DFT results

## amorphous SiO₂ with 4.1×10¹⁴ OH/cm², reaction FC6H4NH2 → C6H5FN* + H* (by N-H scission, opening one of the surface's Si-O bonds), 1.45 nm² periodic slab model
r2SCAN+rVV10 results
remark: one patch of a glass that a learned potential made; the slab has a lower form
atoms-in-molecules (AIM) charge of the reacting Si atom at the transition state: 3.29 e
atoms-in-molecules (AIM) charge of the reacting O atom at the transition state: -1.59 e
atoms-in-molecules (AIM) charge of the reacting N atom at the transition state: -1.40 e
atoms-in-molecules (AIM) charge of the reacting H atom at the transition state: 0.53 e